Simulation summary

When the point defect Al(Sn) in monoclinic Pb4SnS4Se (C2) (1 in 5) is calculated with r²SCAN (remark: doubtful: the cells may differ in a second way, such as a distortion that only some of them made, so their differences needn't come from the stated change), the substitution energy is -0.69 eV.
We ran AM05 on the point defect Ge(O) (site 3 of 3) in monoclinic calcium vanadium oxide (CaV2O6) (C2/m) (1 in 18) (remark: doubtful: it includes the strain energy of another functional's geometry) and found that its substitution energy is 5.82 eV.